DFT results

PBEsol run on Mg3La4Ge (space group P4/mmm), (110) surface, 8.3 Å film finished: specific surface energy = 0.9 J/m^2
N12 run on Nb3CN2(10-10) surface (space group P-62m, hexagonal), 13.3 Å film finished: density of electronic states g(E) within roughly 0.2 eV on either side of the Fermi level = 0.575 states/eV per atom
GLLB-SC run on BeCd2Te3 (space group Cmc2_1, orthorhombic) finished: hole effective mass (harmonic mean over directions) = 0.309 m_0
PBEsol run on BaPtNiAl5(100) surface (space group Imm2, orthorhombic), 10.3 Å film finished: density of electronic states g(E) within roughly 0.2 eV on either side of the Fermi level = 0.585 states/eV per atom